| Formula | System | Method | Remark | Attacked-Si Bader charge [e] | q_Bader(leaving N) [e] | AIM charge on the sulfur atom from the reactant molecule [e] | Bader charge of the transferred hydrogen [e] |
|---|---|---|---|---|---|---|---|
| hydrogenated amorphous silicon nitride (SiN:H) with 20% H (modelled as Si44N62H26) | reaction Si-N + H2S → Si-SH + H-N of one molecule with one Si-N bond, at one 1.75 Å bond picked as typical, with the attacked Si bonded to 4 N, and the leaving N to 3 Si at angles of 112° and 124° to the bond, with the molecule beside it, before it reacts | r²SCAN+rVV10 | the glass is a bond-switching model | 3.09 | -2.29 | 0.04 | -0.04 |